Q: What does PBE+D3(BJ) give for trigonal ZrMo2ReS8 [P3m1] (under biaxial strain of -2.4% in the (0001) plane)?
A: The density of states within about 0.4 eV of the Fermi level is 0.320 states/eV per atom, the energy relative to the unstrained cell is 15.50 meV/atom and the mean in-plane stress, positive in tension is -5.016 GPa.

Q: What does rev-vdW-DF2 give for Ge$_{4}$SSe$_{2}$Te [Pm]?
A: The shortest distance from S to its first shell of neighbours is 2.434 Å and the longest distance from S to its first shell of neighbours is 2.524 Å.